DFT results

## MgAu4Zn2In in R-3m
r²SCAN results
formation energy per atom: -0.29 eV/atom

## C3H6Cl4CuN2O in P2_1/c
r2SCAN+rVV10 results
2p orbital population per N atom (occupied states): 3.1
DOS-weighted average of E − E_VBM over occupied N 2p states: -6.59 eV
1s orbital population per H atom (occupied states): 0.4
DOS-weighted average of E − E_VBM over occupied H 1s states: -7.56 eV
3p orbital population per Cl atom (occupied states): 5.4
DOS-weighted average of E − E_VBM over occupied Cl 3p states: -2.51 eV

## silver aluminum tin selenide (AgAlSnSe4) in Imma
r²SCAN results
single-crystal elastic constant C44: 36.3 GPa
single-crystal elastic constant C55: 34.6 GPa
single-crystal elastic constant C66: 11.5 GPa

## Fe5O2F8 in P2_1
r2SCAN+U results
single-crystal elastic constant C46: -22.8 GPa